DFT results

WSSe, sheet, parallel bilayer, Se-on-W stacking / vdW-DF / interlayer binding energy Eb of the two sheets 0.300 J m-2
tin diselenide (SnSe2), sheet, 2L, θ = 180°, Se atop Se / MACE-MPA-0+D3(BJ) (machine-learned potential) / interlayer binding energy Eb of the two sheets 0.232 J m-2
Bi2SSe2, sheet, two layers, parallel, Se over S / PET-OMat-S+D3(BJ) (machine-learned potential) / interlayer binding energy Eb of the two sheets 0.330 J m-2
ZrSSe, sheet, 2L, θ = 180°, S atop S / PET-OMAD-S+D3(BJ) (machine-learned potential) / interlayer binding energy Eb of the two sheets 0.641 J m-2